Calculated properties

formula; symmetry; case; functional; remark; result
amorphous phase of In-Ga-Zn-O with 1:4:1 cation stoichiometry; -; Zn atom (bonded to 4 O at 1.88 to 2.09 Å), melt-quench model no. 4, without defects; HSE06 on r2SCAN geometries; "such values missed their lab check; a learned potential made the glass"; electric quadrupole interaction constant C_Q(⁶⁷Zn) -25.8 MHz
amorphous phase of In-Ga-Zn-O with 3:2:1 cation stoichiometry; -; "In atom (bonded to 6 O; 2.80 Å from the defect) at interstitial H (charge +1; as a hydroxyl; nearest metals Ga at 2.5 Å, In at 2.6 Å, In at 2.7 Å, In at 2.8 Å and In at 2.8 Å)"; LAK on r2SCAN geometries; "such values missed their lab check, which had only other elements; a learned potential made the glass"; C_Q (e²qQ/h) of ¹¹⁵In 172 MHz
a free-standing (101) film of 6 cation layers cut from tetragonal (P42/nmc) ZrO2; -; indexed on a 3.6 × 3.6 × 5.2 Å cell, with 2 H2O taken up on each face per 45 Å² cell; PBEsol on r2SCAN+rVV10 geometries; not checked against measurements; "ΔE vs. bulk m-phase (P21/c) and free H2O at 0 K 149.4 meV per cation; parent-crystal ΔE vs. bulk monoclinic (P21/c) 78.7 meV per cation"
layered hexagonal (held flat) AlN with Y on 8.33% of the cation sites; -; clamped to the wurtzite phase's (0001) plane at -3% biaxial strain, one quasi-random Al44Y4N48 cell; r2SCAN+rVV10; -; "Al effective coordination number 3.4; average bond length lav of Al 1.809 Å; Y effective coordination number 4.0; average bond length lav of Y 2.196 Å; N effective coordination number 3.2; average bond length lav of N 1.811 Å"
a 3-atom Pd cluster on θ-TaN(0001), with a full layer of NH in the places of the next N; -; lowest form found, unreacted with the surface; RPBE; "the same calculation in r2SCAN+rVV10 missed its lab check; rests on an intact structure that is metastable against reacting with the surface; a cluster changed between flat and heaped in this method; an idealized termination; the flat form isn't level"; energy to remove one atom from the cluster as an isolated adatom 1.82 eV
B diffusion along the coincidence interface of Mo(001) with TiN(001); -; 8:9 surface unit cells, twist angle 45°, in-plane strain in TiN of -0.7% and -0.7%; DFT (PBEsol); "the same calculation in r2SCAN missed its lab check; an idealized interface"; "activation energy Q for diffusion parallel to [010], incl. any defect formation 1.58 eV; activation energy Q for diffusion parallel to [-100], incl. any defect formation 1.58 eV; activation energy in the easiest direction minus the bulk value 0.34 eV; difference between grain-boundary and bulk activation energies plus segregation energy (lowest-barrier direction) -2.56 eV"
pristine Pt(111); -; "C atom (in C2H5; bonded to 3 H and C; one of 2 alike) of reacted AlEt3 (split into C2H5Al (on Pt) and 2 × C2H5 (on Pt)), adsorbed at an areal density of 0.94/nm²"; r2SCAN ΔSCF on r2SCAN+rVV10 geometries; "not checked against measurements; other products may be lower"; "core-level C 1s binding-energy shift (relative to C bonded to 3 H and C in gaseous AlEt3, after adding the adsorbate-free surface's work function) -0.93 eV; initial-state part of the C 1s shift (relative to C bonded to 3 H and C in gaseous AlEt3, after adding the adsorbate-free surface's work function) 1.31 eV; final-state (screening) part of the C 1s shift (relative to C bonded to 3 H and C in gaseous AlEt3, after adding the adsorbate-free surface's work function) -2.24 eV"
c-boron nitride; -; complex formed by a beryllium-on-boron substitution and a magnesium-on-boron substitution, charge -1, spin 1/2, about Cs symmetry, nucleus: N with 2 B at 1.49 Å, 1 Be at 1.64 Å and 1 Mg at 1.85 Å, with the most spin; HSE06 hybrid DFT; -; "principal component of A(¹⁴N) with the smallest absolute value -0.52 MHz; principal component of A(¹⁴N) with the second-largest magnitude -0.69 MHz; ¹⁴N hyperfine A-tensor eigenvalue with the largest absolute value 92.3 MHz; core-polarization contribution to the ¹⁴N isotropic hyperfine coupling constant -30.6 MHz"
gas-phase ligand exchange Ru(CH2CHCH2)2(cod) + SiH3N(CH3)2 → Ru(CH2CHCH2)(N(CH3)2)(cod) + SiH3CH2CHCH2; -; cod: 1,5-cyclooctadiene; ωB97X-D3(BJ); -; "ΔS of reaction at 1 bar and 298 K 23.9 J/(mol K); ZPE correction to ΔH_rxn -10.0 kJ mol⁻¹"
oxidative addition of PH3 to Ir(acac)(CO)2 to form IrH(acac)(PH2)(CO)2 in the gas phase; -; acac: acetylacetonate; transition-state theory with Eckart tunneling on PBE0-D3(BJ)//ωB97X-D3(BJ); "the same calculation in ωB97M-V missed its lab check on rates; may be far slower at low pressure"; "log₁₀ of the rate coefficient in cm³ molecule⁻¹ s⁻¹ at 100 °C in the high-pressure limit -24.7; log₁₀ of the rate coefficient in cm³ molecule⁻¹ s⁻¹ at 200 °C in the high-pressure limit -22.3; log₁₀ of the rate coefficient in cm³ molecule⁻¹ s⁻¹ at 300 °C in the high-pressure limit -20.7; log₁₀ of the rate coefficient in cm³ molecule⁻¹ s⁻¹ at 400 °C in the high-pressure limit -19.5"
elementary step Al(C2H5)Cl2* + * → AlCl2* + C2H5* on Al-terminated Ni2Al3(10-11); -; -; harmonic transition-state theory on r2SCAN+rVV10//rev-vdW-DF2; the same calculation in rev-vdW-DF2 missed its lab check on barriers; "log10 of the rate constant of the forward reaction in s⁻¹ at 200 °C 3.8; log10 of the rate constant of the forward reaction in s⁻¹ at 300 °C 5.3; log10 of the rate constant of the forward reaction in s⁻¹ at 400 °C 6.3; 300 °C reverse rate constant per site at unit coverages, log10(k/s⁻¹) 7.6; log10 of the reactive sticking probability at 300 °C 0.0"
o-hafnium(IV) oxide; No. 29; complex formed by an aluminum-on-hafnium substitution and a tantalum-on-hafnium substitution, charge +1, spin 1/2, about C1 symmetry, nucleus: Ta with 7 O at 1.93 to 2.26 Å, part of the defect, 4.19 Å from the atom with the most spin; HSE06 hybrid DFT; "transition-metal guests' couplings missed their lab check; the PAW potential made test molecules' isotropic parts too large; the electron may be partly the host's own; the isotropic part lacks core polarization; in a test radical the isotropic part was over 25% off the all-electron value"; isotropic hyperfine coupling constant of ¹⁸¹Ta -0.11 MHz